{"compound": "Ti(C6H6)2(NH3) on N/Ti-terminated TiN(100)", "method": "rev-vdW-DF2", "length of the longest Ti-C bond within the adsorbed species [Å]": 2.43, "longest intra-adsorbate C-C bond length [Å]": 1.44, "d(Ti–N) in the adsorbate [Å]": 2.40}